DFT results

Task: estimate the DD-r²SCAN result for S on N's site next to Si on Al's site in wurtzite AlN (P63mc) (in its lowest form at each charge) (remark: not checked against measurements).
Answer: relaxation volume in charge state 0 13.2 Å^3, strain derivative of the formation energy in charge state 0 under tensile biaxial strain in the (001) plane -215 meV/%, lowest slope of formation energy vs. tensile strain among defect orientations, uniaxial stress along [100], charge 0 -98 meV/% and highest slope of formation energy vs. tensile strain among defect orientations, uniaxial stress along [100], charge 0 -35 meV/%

Task: estimate the PBEsol on HSE06 geometries result for Cl on O's site next to F on O's site in alpha-Al2O3 (R-3c) (charge +1, spin 1/2, about C1 symmetry, nucleus: Al with 5 O at 1.80 to 2.20 Å, with the most spin) (remark: this charge is never the stable one; the isotropic part lacks core polarization).
Answer: isotropic hyperfine parameter a for ²⁷Al 611 MHz and ²⁷Al dipolar hyperfine coupling b (A_∥ = a_iso + 2b) 22.1 MHz

Q: What does harmonic transition-state theory on RPBE//rev-vdW-DF2 give for cleavage of SiH2I2* into SiHI2* + H* on a NiSi2(111) slab terminated by Si and pre-covered by 1.7 PF3 per nm² (surface cell area 1.15 nm²) (remark: an adsorbed state may be short-lived)?
A: The log10 of the reverse rate constant in s⁻¹ at 300 °C, per site at unit coverages is -0.6.

Task: estimate the DFT (LDA) result for La,P-codoped polar orthorhombic HfO2 (Pca2₁) with 3.12% La and 3.12% P on the cation sites (σ = 0, Hf30LaPO64 SQS (one configuration), homogeneous P reversal through Pbcm, O anions traversing the metal planes) (remark: not checked against measurements).
Answer: barrier height for polarization switching 166.4 meV per formula unit, energy of the polarization-reversed state with respect to the starting state, for a fixed dopant arrangement 6.2 meV per formula unit and half of the polarisation reversal 2P_s along the c-axis 72.8 μC/cm2

Q: What does r²SCAN+rVV10 give for one He atom in amorphous MgAl2O4 network (solute at rest in its lowest-energy site in one amorphous cell, centred 2.47 Å from the nearest atom of the solute-free host, minimum solute–host separation r(He–Al) = 2.49 Å) (remark: a learned potential made the glass)?
A: The q_Bader(He) is -0.04 e, the Δr_max of the host atoms is 0.05 Å and the distortion energy of the glass matrix is 0.01 eV.

Q: What does HISS give for vacant Al site near the boundary between Al2O3 and Al0.25Ga0.75N(0001) (in Al0.25Ga0.75N, 0.8 Å from interface 1 (Al0.25Ga0.75N (0001), Ga face, against Al2O3), 3 N + 1 O neighbours) (remark: one site in one model; includes a wider rearrangement of the stack; not converged with the cell's size; a broken-symmetry spin state; the same calculation in HSE06 missed its lab check)?
A: The effective U for charge state +1 is 0.64 eV and the effective U for charge state 0 is -1.01 eV.

Q: What does LAK on r²SCAN geometries give for a Zn atom (neighbours O at 1.88, 1.90 and 1.92 Å; nearest metal Ga at 2.69 Å; 3.62 Å from the defect) at an O vacancy holding one H (charge 0; as H on metal; the missing O was bonded to 3 Ga; nearest metals Ga at 2.2 Å, Ga at 2.3 Å, Ga at 2.4 Å, Ga at 2.7 Å and Zn at 3.0 Å) in amorphous Ga-Zn-O with Ga:Zn = 2:1 (remark: not checked against measurements; a learned potential made the glass; the isotropic part lacks core polarization; this form is never the stable one in HSE06)?
A: The ⁶⁷Zn Fermi contact coupling constant is 23.9 MHz, the principal ⁶⁷Zn HFCC (smallest in magnitude) is 15.7 MHz, the principal ⁶⁷Zn hyperfine coupling constant of intermediate magnitude is 18.6 MHz and the principal ⁶⁷Zn hyperfine coupling constant of largest magnitude is 37.2 MHz.

Task: estimate the HSE06 on r²SCAN+rVV10 geometries result for a CuInP2S6-type CuGaP2S6 monolayer (upward dipole, relaxed starting from a polar structure) (remark: not checked against measurements; another form is lower than the polar one).
Answer: calculated energy gap 2.65 eV

Q: What does rev-vdW-DF2 give for Al(C2H5)2(acac) on RuAl(110) terminated by both Al and Ru (acac: acetylacetonate)?
A: The r_max(C–C), adsorbate-internal bonds is 1.54 Å, the length of the C–O bond in the adsorbed state is 1.41 Å and the length of the Al–O bond in the adsorbed state is 1.88 Å.

Q: What does r²SCAN+rVV10 give for Sn_5 on Mo(110)-(2×1)-O (0.5 ML, threefold hollow sites) (most stable three-dimensional or standing geometry)?
A: The shortest Sn-Sn bond length in the cluster is 2.93 Å, the nearest-neighbor distance to a surface O atom is 2.24 Å, the sum of the Bader charges of the cluster atoms is 1.03 e, the total Hirshfeld spin moment of the cluster is 0.0 Bohr magnetons and the E_adh, frozen free-cluster reference (positive = bound) is 8.21 eV.

Q: What does PBEsol + Kubo-Greenwood give for Si randomly substituted for Lu in LuSi (Cmcm) (c = 6.2/100 per lattice site, or 12% relative to Lu sites only, static ions, directional average) (remark: many defects may have changed form on relaxing)?
A: The residual resistivity ρ_0 is 117 μΩ-cm and the concentration-normalised residual resistivity of the defects is 19 μΩ cm per % of sites.

Task: estimate the rev-vdW-DF2//r²SCAN+rVV10 result for the reaction H2(g) → H* + H* (dissociative adsorption) at the two atoms of one dimer (bare As and bare As) on clean InAs(001)-β2(2×4) (the dimer is a top one, 2.96 nm² cell) (remark: r2SCAN+rVV10 missed its lab check on barriers).
Answer: E_a from the adsorbed state 2.16 eV, transition-state energy relative to the separated reactants 2.08 eV, reverse reaction barrier 1.29 eV and E_a,overall (largest energy increase from any state to a later one) 2.16 eV

Task: estimate the HISS result for an O vacancy with 2 N in place of 2 O beside it near the interface of amorphous HfO2 on amorphous InGa3Zn2O8 (depth in a-InGa3Zn2O8 = 0.7 Å, relative to interface 1) (remark: one site in one model; shallow levels aren't counted; involves a charge at which two N have bonded as N2 or its anion; the defect moves or rebonds away from this site; a nearby site is lower; a lower state of another sort isn't counted; includes a wider rearrangement of the stack; a more oxidized form may be more stable).
Answer: energetically favored charge state with the Fermi level at the top of the valence band of amorphous InGa3Zn2O8 6 e

Task: estimate the PBEsol ΔSCF on r²SCAN+rVV10 geometries result for an O atom (bonded to C and Si; one of 3 alike) of intact adsorbed (3-aminopropyl)triethoxysilane on amorphous SiO2 with 4.1 F per nm² (coverage 0.69 per nm²) (remark: not checked against measurements; one small patch, and a learned potential made the glass; the surface is metastable, as it has a lower form).
Answer: core-level O 1s binding-energy shift (relative to O bonded to C and Si in gaseous APTES) 0.62 eV

Q: What does RPBE on r²SCAN+rVV10 geometries give for the short-circuited NiSi2/o-HfO2/NiSi2 heterostructure (polar Pca2_1 phase, Si-terminated electrodes, all layers (001)-oriented) (8 cation layers thick, fluorite-type NiSi2 strained to match the film, abrupt interfaces, single domain, polarization relative to cubic fluorite) (remark: the same calculation in r2SCAN+rVV10 missed its lab check; the electrode is strained by up to 6.7%; an electrode reconstructed; includes any change in the interface's bonding)?
A: The ferroelectric modulation of the electron barrier height (polarisation away from minus towards the electrode) is 0.12 eV.

Task: estimate the r²SCAN on HSE06 geometries result for a copper interstitial defect paired with hafnium-site barium in m-HfO2 (charge 0, spin 1/2, about C1 symmetry, nucleus: O with 1 Cu at 1.91 Å, 2 Hf at 2.11 to 2.13 Å and 1 Ba at 2.55 Å, 1.91 Å from the atom with the most spin).
Answer: electric quadrupole interaction constant eQV_zz/h of O-17 4.99 MHz and Voronoi spin population of the atom 0.107 electrons